Computed values

r2SCAN+rVV10 gives the Ni interstitial (Ni<sub>i</sub>) in Hf<sub>2</sub>Te<sub>3</sub> (No. 148) a binding energy (BE) of one additional Ni atom of -0.08 eV, an excess volume of the cell with one added Ni atom over the pristine cell of 7.3 Å³ and a net cell magnetic moment change ΔM for one added Ni atom of 0.00 μB. r2SCAN+rVV10 gives interstitial Ni in In7AlP8 (F-43m) a binding energy (BE) of one additional Ni atom of -1.20 eV, an excess volume of the cell with one added Ni atom over the pristine cell of 3.5 Å³ and a net cell magnetic moment change ΔM for one added Ni atom of 0.00 μB. r2SCAN predicts that the Ni interstitial (Ni<sub>i</sub>) in HfNb<sub>5</sub>C<sub>6</sub> (No. 12) has a binding energy (BE) of one additional Ni atom of -3.19 eV, an excess volume of the cell with one added Ni atom over the pristine cell of 15.5 Å³ and a net cell magnetic moment change ΔM for one added Ni atom of 0.00 μB. r2SCAN+rVV10 gives the Ni interstitial (Ni<sub>i</sub>) in Zn<sub>2</sub>TeSe (No. 160) a binding energy (BE) of one additional Ni atom of -1.73 eV, an excess volume of the cell with one added Ni atom over the pristine cell of 5.7 Å³ and a net cell magnetic moment change ΔM for one added Ni atom of 0.00 μB. r2SCAN predicts that the Ni interstitial (Ni<sub>i</sub>) in TaV<sub>5</sub>C<sub>4</sub> (No. 12) has a binding energy (BE) of one additional Ni atom of -1.44 eV, an excess volume of the cell with one added Ni atom over the pristine cell of 5.1 Å³ and a net cell magnetic moment change ΔM for one added Ni atom of 0.00 μB. r2SCAN gives the Ni interstitial (Ni<sub>i</sub>) in CrN<sub>2</sub> (No. 194) a binding energy (BE) of one additional Ni atom of -6.48 eV, an excess volume of the cell with one added Ni atom over the pristine cell of 12.8 Å³ and a net cell magnetic moment change ΔM for one added Ni atom of 0.00 μB. r2SCAN+rVV10 gives the Ni interstitial (Ni<sub>i</sub>) in Mg<sub>3</sub>ZnTe<sub>4</sub> (No. 215) a binding energy (BE) of one additional Ni atom of -1.78 eV, an excess volume of the cell with one added Ni atom over the pristine cell of 1.8 Å³ and a net cell magnetic moment change ΔM for one added Ni atom of 0.00 μB. r2SCAN+rVV10 gives the Ni interstitial (Ni<sub>i</sub>) in Cd<sub>2</sub>Zn<sub>2</sub>Te<sub>3</sub>Se (No. 5) a binding energy (BE) of one additional Ni atom of -1.80 eV, an excess volume of the cell with one added Ni atom over the pristine cell of 4.6 Å³ and a net cell magnetic moment change ΔM for one added Ni atom of 0.00 μB. r2SCAN predicts that the Ni interstitial (Ni<sub>i</sub>) in Mn<sub>2</sub>Fe(CN)<sub>6</sub> (No. 162) has a binding energy (BE) of one additional Ni atom of -1.19 eV, an excess volume of the cell with one added Ni atom over the pristine cell of 3.4 Å³ and a net cell magnetic moment change ΔM for one added Ni atom of 0.00 μB. r2SCAN gives interstitial Ni in HfTa2C2 (Immm) a binding energy (BE) of one additional Ni atom of -1.63 eV, an excess volume of the cell with one added Ni atom over the pristine cell of 9.8 Å³ and a net cell magnetic moment change ΔM for one added Ni atom of 0.00 μB. r2SCAN gives the Ni interstitial (Ni<sub>i</sub>) in Ti<sub>4</sub>GeSi<sub>3</sub> (No. 11) a binding energy (BE) of one additional Ni atom of -1.11 eV, an excess volume of the cell with one added Ni atom over the pristine cell of 13.2 Å³ and a net cell magnetic moment change ΔM for one added Ni atom of 0.00 μB. r2SCAN predicts that the Ni interstitial (Ni<sub>i</sub>) in GdGaO<sub>3</sub> (No. 62) (remark: with the framework broken) has a binding energy (BE) of one additional Ni atom of -4.37 eV. revTPSS predicts that the Ni interstitial (Ni<sub>i</sub>) in Hf<sub>2</sub>AlN MAX phase has a binding energy (BE) of one additional Ni atom of 0.42 eV, an excess volume of the cell with one added Ni atom over the pristine cell of 5.4 Å³ and a net cell magnetic moment change ΔM for one added Ni atom of 0.00 μB. LDA predicts that the Ni interstitial (Ni<sub>i</sub>) in Ta<sub>2</sub>Ge (No. 62) has a binding energy (BE) of one additional Ni atom of -1.77 eV, an excess volume of the cell with one added Ni atom over the pristine cell of 13.1 Å³ and a net cell magnetic moment change ΔM for one added Ni atom of 0.00 μB. r2SCAN+rVV10 predicts that the Ni interstitial (Ni<sub>i</sub>) in BiIn<sub>3</sub>Te<sub>4</sub> (No. 139) (remark: sensitive to the k-mesh) has a binding energy (BE) of one additional Ni atom of -0.63 eV. r2SCAN gives interstitial Ni in Ni9GaB8 (Cmcm) a binding energy (BE) of one additional Ni atom of -1.77 eV, an excess volume of the cell with one added Ni atom over the pristine cell of 12.4 Å³ and a net cell magnetic moment change ΔM for one added Ni atom of 0.00 μB. r2SCAN predicts that the Ni interstitial (Ni<sub>i</sub>) in SrGd<sub>2</sub>O<sub>4</sub> (No. 62) has a binding energy (BE) of one additional Ni atom of -3.15 eV, an excess volume of the cell with one added Ni atom over the pristine cell of 20.0 Å³ and a net cell magnetic moment change ΔM for one added Ni atom of 0.00 μB. r2SCAN gives the Ni interstitial (Ni<sub>i</sub>) in Ba<sub>2</sub>Pd<sub>5</sub>Au<sub>12</sub> (No. 166) a binding energy (BE) of one additional Ni atom of -1.43 eV, an excess volume of the cell with one added Ni atom over the pristine cell of 17.9 Å³ and a net cell magnetic moment change ΔM for one added Ni atom of 1.59 μB. r2SCAN+rVV10 gives the Ni interstitial (Ni<sub>i</sub>) in Mg<sub>2</sub>ZnTe<sub>3</sub> (No. 9) a binding energy (BE) of one additional Ni atom of -1.75 eV, an excess volume of the cell with one added Ni atom over the pristine cell of 1.9 Å³ and a net cell magnetic moment change ΔM for one added Ni atom of 0.00 μB. r2SCAN gives the Ni interstitial (Ni<sub>i</sub>) in monoclinic Ga<sub>2</sub>S<sub>3</sub> a binding energy (BE) of one additional Ni atom of -0.74 eV, an excess volume of the cell with one added Ni atom over the pristine cell of -5.3 Å³ and a net cell magnetic moment change ΔM for one added Ni atom of 0.00 μB. r2SCAN predicts that the Ni interstitial (Ni<sub>i</sub>) in Nb<sub>2</sub>O<sub>3</sub> (No. 15) (remark: in a cell of 20 atoms) has a binding energy (BE) of one additional Ni atom of -3.38 eV and an excess volume of the cell with one added Ni atom over the pristine cell of 10.5 Å³. r2SCAN predicts that the Ni interstitial (Ni<sub>i</sub>) in Pd<sub>5</sub>Al<sub>2</sub>Si (No. 55) (remark: for that concentration alone, with the framework broken) has a binding energy (BE) of one additional Ni atom of -1.69 eV. r2SCAN predicts that interstitial Ni in orthorhombic MgSiN2 (Pna21) has a binding energy (BE) of one additional Ni atom of -4.80 eV, an excess volume of the cell with one added Ni atom over the pristine cell of 13.3 Å³ and a net cell magnetic moment change ΔM for one added Ni atom of 0.00 μB. r2SCAN+rVV10 gives the Ni interstitial (Ni<sub>i</sub>) in Hg<sub>2</sub>CdSe<sub>3</sub> (No. 9) a binding energy (BE) of one additional Ni atom of -1.26 eV, an excess volume of the cell with one added Ni atom over the pristine cell of 5.2 Å³ and a net cell magnetic moment change ΔM for one added Ni atom of 0.06 μB. r2SCAN+rVV10 predicts that the Ni interstitial (Ni<sub>i</sub>) in Hg<sub>2</sub>CdTe<sub>2</sub>S (No. 36) (remark: may include the filling of a band) has a binding energy (BE) of one additional Ni atom of -1.26 eV. r2SCAN gives interstitial Ni in Fe5B2 (Cmmm) (remark: with one B atom pushed out of its site, with the framework broken) a binding energy (BE) of one additional Ni atom of -3.29 eV. r2SCAN gives interstitial Ni in Zr2TaC3 (I4/mmm) a binding energy (BE) of one additional Ni atom of -3.32 eV, an excess volume of the cell with one added Ni atom over the pristine cell of 16.6 Å³ and a net cell magnetic moment change ΔM for one added Ni atom of 0.00 μB. r2SCAN gives the Ni interstitial (Ni<sub>i</sub>) in Nb<sub>3</sub>Ge<sub>2</sub> (No. 127) a binding energy (BE) of one additional Ni atom of -1.14 eV, an excess volume of the cell with one added Ni atom over the pristine cell of 10.7 Å³ and a net cell magnetic moment change ΔM for one added Ni atom of 0.00 μB. r2SCAN gives the Ni interstitial (Ni<sub>i</sub>) in gadolinium gallium garnet (Gd<sub>3</sub>Ga<sub>5</sub>O<sub>12</sub>) (remark: with the framework broken) a binding energy (BE) of one additional Ni atom of -3.53 eV. r2SCAN predicts that the Ni interstitial (Ni<sub>i</sub>) in GeSiS<sub>4</sub> (No. 82) has a binding energy (BE) of one additional Ni atom of -0.90 eV, an excess volume of the cell with one added Ni atom over the pristine cell of -22.1 Å³ and a net cell magnetic moment change ΔM for one added Ni atom of 0.00 μB. r2SCAN predicts that the Ni interstitial (Ni<sub>i</sub>) in Gd<sub>2</sub>ZrO<sub>5</sub> (No. 63) has a binding energy (BE) of one additional Ni atom of -1.84 eV, an excess volume of the cell with one added Ni atom over the pristine cell of 2.8 Å³ and a net cell magnetic moment change ΔM for one added Ni atom of 0.00 μB. r2SCAN gives the Ni interstitial (Ni<sub>i</sub>) in Sc<sub>2</sub>ZnN (No. 63) a binding energy (BE) of one additional Ni atom of -0.27 eV, an excess volume of the cell with one added Ni atom over the pristine cell of 8.5 Å³ and a net cell magnetic moment change ΔM for one added Ni atom of 0.00 μB.